Computed values

Ba<sub>2</sub>Pd<sub>7</sub> in R-3m, no. 166
functional: r2SCAN
volume: 20.1 Å³ per atom

PbBi<sub>2</sub>Te<sub>4</sub> in R-3m, no. 166
functional: HSE06+D3
volume: 32.5 Å³ per atom